Computed values

At the WC level, tetragonal PtS (-0.5% [100] uniaxial strain) shows a lowest q = 0 optical phonon frequency ν_opt (minus sign if imaginary) of 105.3 1/cm. At the PET-OMat-S (machine-learned potential) level, tetragonal In₂SnS (indium tin sulfide) (I-42d) (ε_biax = +1.5% in the (001) plane, all other strains zero) shows a lowest q = 0 optical phonon frequency ν_opt (minus sign if imaginary) of 37.22 1/cm. At the r²SCAN level, cubic intermetallic CrAl₄ (Im-3m) shows a lowest q = 0 optical phonon frequency ν_opt (minus sign if imaginary) of 46.35 1/cm. At the r2SCAN+D3(BJ) level, rhombohedral Sc₂N (scandium nitride) (R-3m) shows a lowest q = 0 optical phonon frequency ν_opt (minus sign if imaginary) of 55.85 1/cm. According to PET-OMAD-S (machine-learned potential), rhombohedral ordered Cd₀.₆Zn₀.₄Se₀.₄Te₀.₆ (R3m) has a lowest q = 0 optical phonon frequency ν_opt (minus sign if imaginary) of 24.40 1/cm, a lattice thermal conductivity (κxx + κyy + κzz)/3 at 300 K of 2.450 W/m·K, a κph(300 K) perpendicular to the c axis of 2.600 W/m·K and a mean κ_lat of the monoisotopic crystal at T = 300 K of 2.479 W/m·K. At the GGA-PBEsol level, tetragonal NaLi₂BrI₂ (I4/mmm) shows a lowest q = 0 optical phonon frequency ν_opt (minus sign if imaginary) of 45.06 1/cm, a mean electronic dielectric constant ε∞ of 3.819, a zero-frequency electronic refractive index (directional average) of 1.954 and a ne − no of -0.021. At the PET-OMAD-S (machine-learned potential) level, cubic TiGe (titanium germanide) (P2₁3) shows a lowest q = 0 optical phonon frequency ν_opt (minus sign if imaginary) of 84.54 1/cm. At the r²SCAN level, FeCu4S4 (I-42m) (at 1.5 GPa) shows a lowest q = 0 optical phonon frequency ν_opt (minus sign if imaginary) of 82.43 1/cm. According to GGA-PBEsol, C54 RuAl₂ has a lowest q = 0 optical phonon frequency ν_opt (minus sign if imaginary) of 132.6 1/cm. At the GGA-PBEsol level, tetragonal CuTlTe₂ (copper thallium telluride) (I-42d) ((001) biaxial strain, ε = -1.5%) shows a lowest q = 0 optical phonon frequency ν_opt (minus sign if imaginary) of 36.00 1/cm. According to GGA-PBEsol, CaPtPb2O6 (Cmmm) (+4.5% uniaxial strain along [100]) has a lowest q = 0 optical phonon frequency ν_opt (minus sign if imaginary) of 44.77 1/cm. At the HSE level, CoPtH6 (R-3) shows a lowest q = 0 optical phonon frequency ν_opt (minus sign if imaginary) of 186.4 1/cm. At the optPBE-vdW level, monoclinic Rb₂InLuS₄ (rubidium indium lutetium sulfide) (P2/m) shows a lowest q = 0 optical phonon frequency ν_opt (minus sign if imaginary) of 57.19 1/cm. According to GGA-PBEsol, orthorhombic ordered In₀.₈Al₀.₂P₀.₈Sb₀.₂ (Imm2) (+1.5% [010] uniaxial strain) has a lowest q = 0 optical phonon frequency ν_opt (minus sign if imaginary) of 35.13 1/cm. According to GGA-PBEsol, orthorhombic MgSeO₄ (Cmcm) has a lowest q = 0 optical phonon frequency ν_opt (minus sign if imaginary) of 114.4 1/cm, a lattice thermal conductivity (κxx + κyy + κzz)/3 at 300 K of 7.514 W/m·K and a mean κ_lat of the monoisotopic crystal at T = 300 K of 7.605 W/m·K. At the rVV10 level, orthorhombic TeSe₃O₈ (Ama2) (-3% [010] uniaxial strain) shows a lowest q = 0 optical phonon frequency ν_opt (minus sign if imaginary) of -31.36 1/cm.